Calculations on substitutional silicon on the aluminum site adjacent to substitutional titanium on the aluminum site in wurtzite AlN (charge 0, spin 1, about C1 symmetry, nucleus: Al with 4 N at 1.83 to 1.90 Å, 3.16 Å from the atom with the most spin) with DD-PBE0 on HSE06 geometries (remark: the isotropic part lacks core polarization) yield an isotropic ²⁷Al HFCC of 11.3 MHz and an axial part b of the aluminum-27 hyperfine interaction (A∥ = A_iso + 2b) of 0.84 MHz.